Simulation summary

Crystal, Symmetry, Case, Functional, Remark, Energy relative to the R-3m structure [meV/atom]
boron monoselenide, P6₃mc, -, DFT (LDA), doubtful: it includes the strain energy of another functional's geometry, 839.8
Mg2 S1 Se1, I4̄2d, -, WC, doubtful: it includes the strain energy of another functional's geometry, 56.81
Sr2SeTe, P4/mmm, -, RPA@r2SCAN, -, 16.84
Al1 Au1 S2, Pccm, -, LDA (VWN), doubtful: it includes the strain energy of another functional's geometry, 84.16
MgHfN2, I41/amd, -, optB88-vdW, -, -7.07
Ca2 Se1 Te1, P4/mmm, -, DFT-PBEsol, -, 27.88
beta-gallium monosulfide, -, initial space group P63/mmc, PBEsol+D3(BJ), -, -6.89
silicon monophosphide, R3m, -, rev-vdW-DF2, -, -1.93